RhCo2Ni2 (space group Immm) by r²SCAN+rVV10 => total magnetic moment per atom 1.21 μ_B/atom
Pt₂Ni, (0001)-oriented film, around 13 Å thick, {111} surface in the parent cubic setting, substitutional Rh on the outermost Pt sites by PBEsol (remark: doubtful) => total magnetic moment per atom 0.66 μ_B/atom
CoAg(11-20) slab (space group No. 187), slab thickness = 8.1 Å by LDA => total magnetic moment per atom 0.85 μ_B/atom
manganese bismuthide(11-20) slab (space group No. 194), slab thickness = 8.6 Å by PBE => total magnetic moment per atom 1.78 μ_B/atom
B2 CoFe(110) slab (space group No. 221), slab thickness = 12.1 Å by PBE => total magnetic moment per atom 2.27 μ_B/atom
LiSr₃IrO₆ (space group No. 167) by PW91 => total magnetic moment per atom 0.18 μ_B/atom
Co, (111) film, about 8 Å thick, with Au for the outermost Co by RPBE => total magnetic moment per atom 0.83 μ_B/atom
Mn₂Co₂Al₃In (space group No. 69) by PBE => total magnetic moment per atom 0.38 μ_B/atom